First-principles data

## oxygen on Rh(111) at -3.5% strain
r2SCAN (our DFT code, four layers) results
ΔE_ads(O, θ = 1/4 ML): -2.02 eV
perpendicular stretch frequency ν⊥ of O adatoms at 1/4 ML: 529 1/cm

## O/Y/Sc/Y(0001) at -2% strain
r2SCAN (our DFT code, four layers) results
ΔE_ads(O, θ = 1/4 ML): -6.48 eV

## O/Tc(1 ML)/Ir(111) (ε = +4%)
HSE06 (our DFT code, free layers: 3, k points: 12, layers: 6) results
ΔE_ads(O, θ = 1/4 ML): -4.14 eV
differential adsorption energy of oxygen on going from 1/4 to 1/2 monolayer: -3.59 eV
ΔWF at 1/4 ML coverage: 0.06 eV

## oxygen on a monolayer of Ni on Co(0001) at +1% strain
r2SCAN (VASP, free layers: 2, k points: 12, layers: 4) results
ΔE_ads(O, θ = 1/4 ML): -2.34 eV